## Zn2BaP2 (1 0 1) surface (space group No. 139), 7.6 Å thin film
DFT (PBEsol) results
mean nearest-neighbor separation: 2.546 Å
film thickness (nucleus to nucleus): 6.450 Å
minimum nearest-neighbour distance: 2.310 Å

## Sn3Mg2O8 (space group No. 186)
DFT (r2SCAN) results
a: 6.254 Å
lattice parameter c: 9.307 Å

## SnCu2Au (space group No. 40)
DFT (PBE) results
volume: 16.6 Å³/atom

## fcc Ni (0 0 1) surface, 5.2 Å thin film
DFT (PBE) results
total magnetic moment per atom: 0.71 μB/atom